First-principles data

Compound  Symmetry  Case  Functional  Result
rhombohedral Ca2Pd3Si  R-3m  under biaxial strain of +2% in the (11-20) plane  HISS  min. optical phonon freq. at Γ (imag. as negative) 72.17 cm^-1
cubic AgInC4N4  P-43m  external pressure of 6 GPa  GGA-PBEsol  static relative permittivity 4.2